{"formula": "PbFeBr4", "sg": "#12", "xc": "r²SCAN+rVV10", "largest atomic moment [μB]": 3.55, "magnetisation [T]": 0.00, "lead of parallel spins over the best other order [meV per magnetic atom]": -2}
{"formula": "Na4Cu3Cr6Se12", "sg": "P2/m", "xc": "r²SCAN+rVV10", "largest atomic moment [μB]": 3.64, "magnetisation [T]": 0.46, "size of the spin polarisation at Fermi level [%]": 99, "lead of parallel spins over the best other order [meV per magnetic atom]": 14}
{"formula": "Li4OsO5", "sg": "#87", "xc": "DFT-r2SCAN", "largest atomic moment [μB]": 0.74, "magnetisation [T]": 0.00}
{"formula": "Eu8Cl15F", "sg": "#6", "xc": "r²SCAN+rVV10", "largest atomic moment [μB]": 6.87, "magnetisation [T]": 1.14, "lead of parallel spins over the best other order [meV per magnetic atom]": 1}